| Crystal | Symmetry | System | Theory | Remark | Result |
|---|---|---|---|---|---|
| 4H-silicon carbide | - | Si antisite on the C site, on the quasi-cubic site of C, net spin 1 μB at charge +1 and 0 μB at charge 0 | r2SCAN + one-dimensional multiphonon theory with HSE06 coupling | near or past the s-wave limit, so it only shows fast capture; such values missed their lab check badly, and real capture can be far faster | direct multiphonon-emission cross section for valence-band hole capture at 300 K, q = 0 1.5e-14 cm² |
| monoclinic HfO2 | P21/c | Te on O's site, on the O site with 3 Hf neighbours at a mean 2.08 Å, net spin 0 μB at charge 0 and 1 μB at charge -1 | DD-r2SCAN + one-dimensional multiphonon theory with HSE06 coupling | from an extrapolated curve; near or past the s-wave limit, so it only shows fast capture; such values missed their lab check badly, and real capture can be far faster | σ<sub>n</sub>(T = 300 K) for direct multiphonon capture of an electron at a defect of charge 0 8.9e-14 cm² |
| wurtzite GaN | P63mc | interstitial Ti, net spin 0 μB at charge +4 and 1 μB at charge +3 | HISS + one-dimensional multiphonon theory with HSE06 coupling | an unsure charge correction; the repulsion is overstated; such values missed their lab check badly, and real capture can be far faster | direct multiphonon-emission cross section for valence-band hole capture at 300 K, q = +3 3e-22 cm² |
| β-silicon nitride | - | C in an interstitial position, net spin 1 μB at charge -1 and 0 μB at charge -2, in a metastable form at charge -2 | HISS + one-dimensional multiphonon theory with HSE06 coupling | one vibration describes it poorly; from an extrapolated curve; other routes probably dominate; depends on where the coupling is taken; such values missed their lab check badly, and real capture can be far faster | direct multiphonon-emission cross section for valence-band hole capture at 300 K, q = -2 3.3e-24 cm² |
| silicon-I | - | pair made of a Sb substitutional and H in an interstitial position, net spin 0 μB at charge +2 and 1 μB at charge +1 | r2SCAN + one-dimensional multiphonon theory with HSE06 coupling | one charge is never the lowest (negative U); the pair isn't bound at some charges; other routes probably dominate; such values missed their lab check badly, and real capture can be far faster | direct multiphonon-emission cross section for valence-band hole capture at 300 K, q = +1 1e-21 cm² |
| InGaZnO<sub>4</sub> (IGZO) | #10 | pair made of a Hf substitutional on In and an O vacancy defect, with its cations ordered, on the In site with 6 O neighbours at a mean 2.19 Å and the O site with 1 Ga + 3 In neighbours at a mean 2.15 Å, net spin 0 μB at charge +3 and 1 μB at charge +2 | DD-r2SCAN + one-dimensional multiphonon theory with HSE06 coupling | one charge is never the lowest (negative U); the pair isn't bound at some charges; from an extrapolated curve; near or past the s-wave limit, so it only shows fast capture; such values missed their lab check badly, and real capture can be far faster | σ<sub>n</sub>(T = 300 K) for direct multiphonon capture of an electron at a defect of charge +3 1.4e-11 cm² |